Calculated properties

gas-phase dissociation CF3OCF=CF2⁻ → CF3OCCF2⁻ + F, parent molecule: perfluoro(methyl vinyl ether) / ωB97M-V//ωB97X-D3(BJ) (remark: not checked against measurements) / 0 K dissociation energy 2.78 eV
non-crystalline In-Ga oxide of metal composition In:Ga = 1:1, In atom (bonded to 6 O; to 7 O without the defect; 2.24 Å from the defect) at an O vacancy (charge +2; the missing O was bonded to 4 In; nearest metals In at 2.1 Å, In at 2.2 Å, In at 2.5 Å, In at 2.7 Å and Ga at 3.7 Å) / r2SCAN (remark: such values missed their lab check, which had only other elements; a learned potential made the glass) / indium-115 quadrupolar coupling C_Q -82 MHz / asymmetry parameter η of the electric field gradient tensor 0.48
gas-phase dissociative electron attachment e⁻ + GeF4(SMe2) → GeF3(SMe2) + F⁻ / B2GP-PLYP-D3(BJ)//ωB97X-D3(BJ) (remark: not checked against measurements) / reaction threshold energy from thermochemistry at 0 K 1.70 eV
aqueous oxidation of the Si-H bond of Si(SiH3)(PH2)(OH)-H (a cluster model of silicon with phosphorus) by HO2⁻, stepwise oxidation mechanism, 3 additional explicit waters, etchant concentration 1 mol/L / LC-ωPBE-D3(BJ)/SMD//B3LYP-D4 (remark: this method missed its lab check; the change with temperature is unreliable) / log10 of the pseudo-first-order Eyring rate constant per bond in s⁻¹ at 80 °C and 1 mol/L etchant 0.8
W (Im-3m), S trapped at a vacancy, vacancies in equilibrium, under 1 bar each of H2S and H2, if no compound forms / PBEsol on rescaled r2SCAN geometries (remark: not checked against measurements) / log10 of the equilibrium concentration of dissolved S in atoms per host atom at 100 °C -30.5 / log10 of the equilibrium concentration of dissolved S in atoms per host atom at 400 °C -17.5 / log10 of the equilibrium concentration of dissolved S in atoms per host atom at 800 °C -11.3
gaseous IrCp(CO)(CNMe), name: carbonyl(cyclopentadienyl)(methyl isocyanide)iridium / ωB97X-D3(BJ) / zero-point energy EZP 3.858 eV
Ga interstitial in hydrogenated amorphous silicon nitride (a-SiN:H, 20 at.% H), energetically preferred site of each cell, arithmetic mean over cells / r2SCAN+rVV10 on r2SCAN geometries (remark: not checked against measurements; the glass is a bond-switching model; the guest binds to a flaw of the glass in some cells) / E(+/3+) - E_VBM 0.29 eV / E(0/+) - E_VBM 2.42 eV
germanium dangling bond back-bonded to three germanium atoms near the interface of GeO₂ with Ge(001), 0.8 Å on the Ge side of interface 1, EF − E_VBM(Ge) = 0, against free H₂ molecules / r2SCAN (remark: one site in one model; not checked against measurements) / formation energy relative to the H-passivated site (q = 0) 0.71 eV / formation energy relative to the H-passivated site (q = -1) 0.57 eV
4H-SiC (P63mc), Ba on Si's site, 4H polytype, quasi-cubic (k) Si site, charge -2 / r2SCAN / smallest eigenvalue of the on-site force-constant matrix of Ba 17.6 eV/Å² / Ba self-force constant in the principal direction of intermediate stiffness 17.6 eV/Å² / on-site spring constant k_max of barium in the direction of greatest stiffness 20.0 eV/Å²
hafnon (HfSiO₄), nearest-neighbor V_Hf–Hᵢ pair, q = -3 / r2SCAN / QTAIM charge of a single Si atom 2.8 Å away from the defect centre 3.19 e / QTAIM charge of a single Si atom 3.0 Å away from the defect centre 3.19 e / QTAIM charge of a single O atom 3.1 Å away from the defect centre -1.46 e / QTAIM charge of a single Hf atom 3.2 Å away from the defect centre 2.72 e / QTAIM charge of a single Si atom 3.3 Å away from the defect centre 3.19 e / average net Bader charge of 2 oxygen atoms at a distance of 3.6 Å from the defect centre -1.49 e
amorphous SiO₂ surface with an OH density of 4.1 nm⁻², reaction O-[C3H9Si]* + InCp → O-In* + [C3H9Si]C5H5 (InCp = (cyclopentadienyl)indium) at a full inhibitor layer of (dimethylamino)trimethylsilane (bound by SiMe3(NMe2) + H* → SiC3H9* + C2H7N; 2.8 per nm²), less one molecule per cell,, 1.45 nm² supercell, gas pressure 10 Pa / transition-state theory on HSE06-D3(BJ)//r2SCAN+rVV10 (remark: not checked against measurements; one patch of a glass that a learned potential made; the slab has a lower form; with estimated vibrations) / log10 of the rate constant from the adsorbed state in s⁻¹ at 250 °C -12.8
the gas-phase dissociation ZnMe2(OMe2) → ZnMe(OMe2) + CH3 / B2GP-PLYP-D3(BJ)//ωB97X-D3(BJ) (remark: not checked against measurements) / energy required to break the bond at T = 0 K 3.13 eV